DFT results

compound  symmetry  case  functional  remark  result
orthorhombic CuMnSc₂Si₄  Amm2, #38  (001) in-plane biaxial strain of +1.2%  CHGNet 0.3.0 (machine-learned potential)  -  elastic strain energy 2.550 meV atom⁻¹; mean biaxial stress (tension positive) 2.351 GPa
V5Ga4  I4/mmm  +2.25% biaxial strain in the (001) plane, other dimensions held  r2SCAN  doubtful  elastic strain energy 12.85 meV atom⁻¹
trigonal Al₃In₃P₅Sb  P3m1, #156  (101̄0) in-plane biaxial strain of +1.5%  MACE-MPA-0 (machine-learned potential)  -  elastic strain energy 4.133 meV atom⁻¹; mean biaxial stress (tension positive) 1.764 GPa
tetragonal V₅S₄  I4/m, #87  +2.4% biaxial strain parallel to (100), zero out-of-plane strain  r2SCAN  doubtful  elastic strain energy 15.02 meV atom⁻¹
orthorhombic Zn₂CuBa  Cmcm, #63  (100) in-plane biaxial strain of +3%  PBEsol  -  elastic strain energy 7.092 meV atom⁻¹; mean biaxial stress (tension positive) 1.619 GPa
cubic PdRb₂H₆  Fm3̄m, #225  (001) in-plane biaxial strain of +0.5%  PBEsol  -  elastic strain energy 0.066 meV atom⁻¹; mean biaxial stress (tension positive) 0.131 GPa
monoclinic titanium trisulfide (TiS₃)  P2₁/m, #11  sheared by +3% between the [010] and [001] axes  r2SCAN+D3(BJ)  -  elastic strain energy 1.195 meV atom⁻¹; shear stress τ 0.682 GPa
hexagonal CaBaNH  P6₃mc, #186  +2.4% uniaxial deformation along [0001]  r2SCAN  -  elastic strain energy 1.995 meV atom⁻¹; uniaxial stress (tension positive) 1.607 GPa